First-principles data

vdW-DF3-opt2 gives monoclinic Li2ZrO3 (space group C2/c) a mean atomic volume of 10 A^3/atom.